Computed values

Mo(110)/amorphous Al$_2$O$_3$/Mo(110) with an excess of 6.2 O atoms nm⁻², Mo atom (bonded to 11 Mo at 2.52 to 3.18 Å; bonded to the added Mo; in the electrode's outer plane) at Mo on Al's site (1.9 Å into the amorphous Al2O3 from the electrode's outer plane) in a stack by LAK ΔSCF on r2SCAN geometries (remark: atoms' shifts narrowly missed their lab check; one small model of the interface; the stack has a lower, rebuilt form; includes a wider rearrangement of the stack) -> ΔE$_B$(Mo 3d) relative to the same atom in the defect-free system -0.32 eV
alpha-Al$_2$O$_3$ in R$\bar{3}$c, $\mathrm{Mo_{Al}}$ center, charge +3, atom: Mo with 6 O at 1.83 to 1.99 Å, part of the defect by HSE06 ΔSCF on r2SCAN geometries (remark: such values missed their lab check, which had only other elements) -> Mo 3d core-level shift with respect to the molybdenum interstitial in the 0 charge state 11.11 eV
2H-MoS$_2$, $\mathrm{F_{S}}$ center, 2H polytype, at the measured lattice, charge -1, atom: Mo with 5 S at 2.34 to 2.40 Å and 1 F at 2.88 Å, 2.9 Å from the defect by r2SCAN ΔSCF (remark: such values missed their lab check, which had only other elements) -> E$_B$(Mo 3d) − E$_B$(Mo 3d, perfect crystal) -1.33 eV, initial-state term of ΔE$_B$(Mo 3d) (defective minus perfect crystal) -1.17 eV, final-state term of the Mo 3d CLS (referenced to the defect-free bulk) -0.16 eV
a-HfO$_2$-coated MoS$_2$ monolayer, Mo atom (bonded to 6 S at 2.39 to 2.40 Å; 3.1 Å into the monolayer MoS2 from the interface) in a stack by HSE06 ΔSCF on HSE06+D3(BJ) geometries (remark: atoms' shifts narrowly missed their lab check; one small model of the interface) -> core-level Mo 3d binding-energy shift (relative to the mean line inside the monolayer MoS2) 0.00 eV